Formula & Space group & System & Method & Remark & Result \\
\hline
PdAl & Pnma & - & BEEF-vdW & - & calculated band gap 0.00 eV \\
Hf$_{2}$TaSi$_{2}$ & - & thin film exposing the (100) face, about 14 Å thick (on the ordered crystal's own axes), with Ti for the outermost Hf & r²SCAN & - & density of states within about 0.2 eV of the Fermi level 0.526 states/eV per atom; spin polarisation near the Fermi level 5.70 %; largest spin moment on one atom 0.495 μB \\
Sc$_{5}$SbSe$_{5}$ & C2/m & - & TM & doubtful: it includes the strain energy of another functional's geometry & formation energy -1.60 eV/atom \\
Hg$_{7}$SeTe$_{6}$ & Cm & - & r2SCAN+D3(BJ) & - & calculated gap between filled and empty levels 0.000 eV \\
TiW$_{2}$MoAl$_{12}$ & Pmm2 & V$_{W}$[0] (site 2 of 2), 32-atom cell, from the pure elements & r²SCAN & - & formation energy 0.81 eV \\
ordered AlP$_{0.25}$As$_{0.75}$ & P3m1 & (11-20) facet, 6.0 Å film & DFT-LDA & - & electron affinity 4.55 eV \\
Ag$_{2}$SnSbTe$_{4}$ & P2/m & Pb$_{Sb}$, 1 in 4 & GGA-PBEsol & doubtful & density of states within about 0.4 eV of the Fermi level 0.366 states/eV per atom \\
ZrSiP2 & P1 & As substituting for P (next to 1 Si), 1 in 14 & HISS & - & density of states within about 0.4 eV of the Fermi level 0.047 states/eV per atom \\